isolated W adatom on a pseudomorphic Ag monolayer on Mo(110)
functional: transition-state theory on RPBE with r2SCAN+rVV10's prefactor
remark: not checked against measurements; the clean slab's structure differs between functionals; the added element's arrangement is assumed
rate per path of hopping in the easiest direction (25 °C): 1.1e+08 s⁻¹
rate per path of hopping in the easiest direction (100 °C): 7.5e+08 s⁻¹
rate per path of hopping in the easiest direction (250 °C): 6.9e+09 s⁻¹
rate per path of hopping in the easiest direction (400 °C): 2.4e+10 s⁻¹

gas-phase ion-pair formation e⁻ + nPrCHO → CH3CH2CH2CO⁺ + H⁻ + e⁻, parent molecule: butanal
functional: PBE0-D3(BJ)//ωB97X-D3(BJ)
remark: not checked against measurements
thermochemical threshold energy at 0 K: 9.76 eV

4H-SiC(0001) with all other sites capped by H, reaction SiCl3CH3(g) → SiCl2CH3* + Cl* (dissociative adsorption) at two neighbouring top atoms (bare Si and bare Si), surface cell area 0.98 nm²
functional: r2SCAN+rVV10
remark: not checked against measurements; its electronic state is in doubt
reaction energy (from the separated reactants to the product): -2.57 eV

gas-phase reaction MoOCl4 + Si(OH)2(OSiH3)2 → Mo(OSi(OH)(OSiH3)2)(OH)Cl4, second reactant: a molecular model of a geminal silanol; surface modeled: silica
functional: transition-state theory with Eckart tunneling on PBE0-D3(BJ)//ωB97X-D3(BJ) (ωB97X-V for some structures)
remark: not checked against measurements
log10 of the rate constant in cm³ molecule⁻¹ s⁻¹ (100 °C, high-pressure limit): -27.8
log10 of the rate constant in cm³ molecule⁻¹ s⁻¹ (200 °C, high-pressure limit): -25.5
log10 of the rate constant in cm³ molecule⁻¹ s⁻¹ (300 °C, high-pressure limit): -23.9
log10 of the rate constant in cm³ molecule⁻¹ s⁻¹ (400 °C, high-pressure limit): -22.8

aqueous conversion of [In(C6H4O2)(H2O)4]⁺ (octahedral, singlet, ligand bound by 2 phenolic O) to [In(C6H5O2)(OH)(H2O)3]⁺ (octahedral, singlet, ligand bound by 1 phenolic O and 1 phenolic OH, protonated at coordinated phenolic O), balanced by liquid water; ligand, in any protonation state: catecholate
functional: LC-ωPBE-D3(BJ)/SMD//B3LYP-D4 with no outer waters
remark: not checked against measurements
standard Gibbs energy change at 25 °C: 18.3 kJ/mol

beta-Ga2O3 (C2/m), Te dopant on an O site, oxygen site having 3 gallium neighbours, mean distance 1.91 Å, excess of spin-up over spin-down worth 0 μB at charge +4 and 1 μB at charge +3
functional: r2SCAN meta-GGA
remark: the same atoms are lower as another defect; one charge is never the lowest (negative U); this method missed its lab check
transition level above valence band (+4/+3): 0.97 eV
transition level below conduction band (+4/+3): 2.05 eV

Pca2_1 HfO2:(Y,Si) with 6.25% Y and 3.12% Si on the cation sublattice and 1.56% charge-compensating V_O on the O sublattice, zero external stress, random alloy modelled by one Hf29Y2SiO63 SQS
functional: DFT (PBEsol)
remark: not checked against measurements
calculated band gap (counting any defect levels): 3.94 eV

Pca2_1 Hf0.5Zr0.5O2:(La,Ga) with 6.25% La and 6.25% Ga on the cation sublattice and 3.12% charge-compensating V_O on the O sublattice, cell and ions relaxed to zero stress, single Hf14Zr14La2Ga2O62 SQS cell, single-domain state, 1 along the long axis, 3 along P measured from the fluorite phase
functional: r2SCAN+rVV10
clamped-ion piezoelectric constant e33: 0.52 C/m²
internal-strain part of the piezoelectric constant e33: -1.90 C/m²
clamped-ion elastic constant C33: 416 GPa

reactant-side complex in the gas-phase protolytic ligand exchange TiI4 + (CH3)2NNH2 → Ti(CH3N(CH3)NH)I3 + HI, calculated as a singlet
functional: PBE0-D3(BJ)//ωB97X-D3(BJ)
remark: not checked against measurements
enthalpy at 298 K relative to the separated reactants: -64.8 kJ/mol

gas-phase reaction GaEt3(PH3) → GaEt3 + PH3
functional: ωB97M(2)//PBE0-D3(BJ)
remark: this method missed its lab check
bond dissociation enthalpy at 298 K: 33.9 kJ/mol

sulfur at the Σ13 (431) symmetric tilt boundary about the [-111] axis in fcc copper, substitutional at Cu site, 1.02 solute atoms/nm²
functional: r2SCAN + Landauer transport
remark: this method missed its lab check on pure metals' clean boundaries; may not be converged
specific resistance added to the clean boundary's: 0.136 fΩ m²
specific resistance: 0.278 fΩ m²
mean electron reflection probability: 24.3 %
Landauer conductance per area: 0.8755 ×10¹⁵ S/m²

reaction SiBr3I* → SiBr2I* + Br* on Si-terminated ZrSi2(021) (axes c < a < b)
functional: RPBE//rev-vdW-DF2
remark: not checked against measurements
reaction energy (each species adsorbed separately): -1.06 eV

low-density a-InGaZnO4 model with ρ = 4.75 g·cm⁻³, O atom (bonded to 2 In and 2 Zn at 1.99 to 2.31 Å), sample 3, generated by quenching, no defect introduced
functional: r2SCAN meta-GGA
remark: such values missed their lab check; a learned potential made the glass
quadrupole coupling C_Q of ¹⁷O: 2.29 MHz
field-gradient asymmetry η: 0.75

cerium-doped tetragonal-phase ZrO2 (P42/nmc), doping level 6.25% of cation sites, -1% biaxial strain relative to the polar phase's (001) plane, lowest-energy orientation for this phase, one Zr30Ce2O64 SQS cell
functional: DFT (PBEsol)
remark: the same calculation in r2SCAN+rVV10 missed its lab check
energy relative to the polar Pca21 film: 12.4 meV per formula unit

amorphous In-Ga-Zn-O (In:Ga:Zn = 5:1:3), O atom (bonded to 2 In and 2 Zn; 3.56 Å from the defect) at an O vacancy holding two H (charge +2; as one H on metal and a hydroxyl; the missing O was bonded to 2 In and 1 Zn; nearest metals In at 2.0 Å, In at 2.1 Å, Zn at 2.3 Å, In at 3.2 Å and Zn at 3.3 Å)
functional: LAK on r2SCAN geometries
remark: such values missed their lab check; a learned potential made the glass
quadrupole coupling C_Q of ¹⁷O: -2.31 MHz

V_O near the HfO2/Ge(001) interface, 5.8 Å into the amorphous HfO2 from interface 2, the lower (001) face of Ge against HfO2, at a site bonded to 4 Hf, Fermi level at the VBM of Ge, against O2 molecules
functional: HSE06 hybrid DFT
remark: one site in one model; includes a wider rearrangement of the stack; not converged with the cell's size; an unsure charge correction; a lower structure may be missing; not checked against measurements
formation energy (charge +2): 0.37 eV

bare NiAl (110) substrate, surface Ni atom (bonded to H, 6 Al and 4 Ni, and to Si of the adsorbate; level with the adsorbate-free surface's top heavy atom; one of 2 alike) beside intact adsorbed SiH2(NMe2)2, surface coverage 1.08 nm⁻²
functional: r2SCAN+rVV10
bond length Ni-H: 1.55 Å
shortest bond length Ni-Al: 2.50 Å
longest bond length Ni-Al: 2.62 Å
shortest bond length Ni-Ni: 2.85 Å
longest bond length Ni-Ni: 2.90 Å
bond length Ni-Si (to the adsorbate): 2.27 Å

protolysis reaction NbCl5(g) + (CH3)2NNH2(g) → Nb(CH3N(CH3)NH)Cl4(g) + HCl(g)
functional: transition-state theory with Eckart tunneling on PW6B95-D3(BJ)//ωB97X-D3(BJ)
remark: the same calculation in ωB97M-V missed its lab check on rates; overstated, as the saddle lies below the reactants
log10 of the rate constant in cm³ molecule⁻¹ s⁻¹ (100 °C, high-pressure limit): -13.6
log10 of the rate constant in cm³ molecule⁻¹ s⁻¹ (200 °C, high-pressure limit): -14.0
log10 of the rate constant in cm³ molecule⁻¹ s⁻¹ (300 °C, high-pressure limit): -14.1
log10 of the rate constant in cm³ molecule⁻¹ s⁻¹ (400 °C, high-pressure limit): -14.2

gaseous WF5(SH), name: pentafluoro(sulfanyl)tungsten
functional: ωB97M-V//ωB97X-D3(BJ)
W 5d share of the extra electron's orbital in the relaxed anion: 68 %
F 2p share of the extra electron's orbital in the relaxed anion: 22 %
share of the extra electron's orbital in the relaxed anion that lies outside the free atoms' occupied shells: 6 %
root-mean-square radius of the extra electron's orbital in the relaxed anion: 1.4 Å

reaction (Cp)* → cyclo[CCHCHCHCH]* + H* on Ni/Si-terminated NiSi(111) precovered with 13.0 Si per nm², 1.16 nm² surface supercell
functional: RPBE//rev-vdW-DF2
remark: not checked against measurements
reaction energy (each species adsorbed separately): -0.19 eV

Y on Ta's site in amorphous Ta2N, mean over sites
functional: r2SCAN meta-GGA
remark: not checked against measurements; a learned potential made the glass; some hops end in hardly any well; only 2 sites gave a value; sites were chosen for an easy hop of the host's atom
barrier to hop into a neighbouring Ta vacancy: 0.63 eV

perovskite SrTiO3 supercell of 8 formula units with 2 Ti replaced by Nb and 1 Sr removed, most stable configuration found, fully relaxed, P2 symmetry, pseudocubic a ≤ b ≤ c
functional: PBEsol on r2SCAN+rVV10 geometries
remark: not checked against measurements
mean Born effective charge of Sr along a: 2.49 e
mean Born effective charge of Sr along b: 2.51 e
mean Born effective charge of Sr along c: 2.59 e
mean Born effective charge of Nb along a: 7.98 e
mean Born effective charge of Nb along b: 8.16 e
mean Born effective charge of Nb along c: 8.05 e

Rh (Fm-3m), Br hopping between interstitial positions, Br2 atmosphere at 1 bar, treated as a dilute solid solution with no compound precipitation
functional: r2SCAN+rVV10 + harmonic transition-state theory on rescaled r2SCAN geometries and vibrations
remark: not checked against measurements; the small cell strains the interstitial, raising its energy; the small cell strains the saddle, raising its energy
log10 of the permeability in atoms/(m s) (100 °C): -96.2
log10 of the permeability in atoms/(m s) (400 °C): -45.4
log10 of the permeability in atoms/(m s) (800 °C): -21.8

dried amorphous SiO2, with strained, exposed Si and 1.4 free OH per nm², tricarbonyl(trimethylenemethane)ruthenium adsorbed, 1.45 nm² cell
functional: ωB97M-V//r2SCAN+rVV10
remark: not checked against measurements; one patch of a glass that a learned potential made; the slab has a lower form
molecular adsorption energy (negative if bound): -0.75 eV

gas-phase reaction GaMe2(NMe2) → GaHMe2 + MeN=CH2
functional: transition-state theory on ωB97M(2)//PBE0-D3(BJ)
remark: not checked against measurements
log10 of the high-pressure rate constant in s⁻¹ (200 °C): -5.5
log10 of the high-pressure rate constant in s⁻¹ (300 °C): -2.2
log10 of the high-pressure rate constant in s⁻¹ (400 °C): 0.2

Ir(111), with a quarter layer of O in fcc hollows (2×2), Co atom (bonded to 7 C, and to 2 Ir of the surface) of intact adsorbed CoCp(CO)2, coverage 0.98 per nm²
functional: r2SCAN+rVV10
remark: partly dissociated, with a bond stretched by over 18%; at best metastable, as a reacted form is lower; a bond of the surface opens
shortest bond length Co-C: 1.98 Å
longest bond length Co-C: 2.22 Å
shortest bond length Co-Ir (to the surface): 2.53 Å
longest bond length Co-Ir (to the surface): 2.78 Å
height above the adsorbate-free surface's top heavy atom: 0.9 Å

the reaction cyclo[CH(SiCl2)CHCHCHCH]* → (Cp)* + SiCl2* on Ru/Si-terminated CsCl-type RuSi(110)
functional: rev-vdW-DF2
remark: not checked against measurements
reaction energy (each species adsorbed separately): 0.37 eV

beryllium-doped wurtzite ZnO (8.33% of cation sites), zero external stress, random alloy modelled by one Zn44Be4O48 SQS
functional: DFT (PBEsol)
remark: not checked against measurements
longitudinal sound speed along c at open circuit: 6.56 km/s

gas-phase reaction [ZnHCl]2 → 2 ZnHCl
functional: a collision-limit estimate on ωB97M-V//PBE0-D3(BJ)
remark: not checked against measurements
log10 of an upper bound on the high-pressure rate constant in s⁻¹ (200 °C): 8.2
log10 of an upper bound on the high-pressure rate constant in s⁻¹ (300 °C): 9.6
log10 of an upper bound on the high-pressure rate constant in s⁻¹ (400 °C): 10.6

amorphous InGaO_x (In/Ga = 3/1), In atom (bonded to 6 O; to 5 O without the defect; 2.66 Å from the defect) at interstitial H (charge +1; as a hydroxyl; nearest metals In at 2.5 Å, In at 2.7 Å, In at 2.7 Å, In at 2.9 Å and In at 3.2 Å)
functional: r2SCAN meta-GGA
remark: not checked against measurements; a learned potential made the glass; without the cell's charged background, about 0.2 eV higher per unit of positive charge; with the core hole its sign may differ
initial-state In 1s binding-energy shift (relative to its element's mean in the defect-free film): 0.35 eV
initial-state In 1s binding-energy shift (relative to the same atom without the defect): 0.37 eV

a 5-layer stack of InSe in AbbA BccB AbbA BccB AbbA stacking, sites lettered from the bottom, anions in capitals
functional: r2SCAN+rVV10
spacing between the facing atomic planes of layers 1 and 2 (from the bottom): 3.123 Å
spacing between the facing atomic planes of layers 2 and 3 (from the bottom): 3.116 Å
spacing between the facing atomic planes of layers 3 and 4 (from the bottom): 3.116 Å
spacing between the facing atomic planes of layers 4 and 5 (from the bottom): 3.123 Å

monoclinic HfO2, complex of an O monovacancy and a Zr dopant on a Hf site, oxygen site having 4 hafnium neighbours, mean distance 2.20 Å, excess of spin-up over spin-down worth 1 μB at charge -1 and 0 μB at charge -2
functional: r2SCAN meta-GGA
remark: the spin is unsure; one charge would lose its carrier to a band; such barriers missed their lab check, and real ones can be far lower
classical capture barrier from the configuration-coordinate curves (electron capture at charge -1): 0.22 eV
Marcus capture barrier (electron capture at charge -1): 0.21 eV